## a-InGaZnO4, O atom (bonded to 1 In and 2 Ga; 3.66 Å from the defect) at an O vacancy (charge 0; the missing O was bonded to 1 In, 2 Ga and 1 Zn; nearest metals In at 1.6 Å, Zn at 2.0 Å, Ga at 2.3 Å, Ga at 2.5 Å and Ga at 2.8 Å)
DFT-r2SCAN results
remark: such values missed their lab check; a learned potential made the glass
C_Q (e²qQ/h) of ¹⁷O: 4.87 MHz
asymmetry ηQ of the quadrupole coupling tensor: 0.53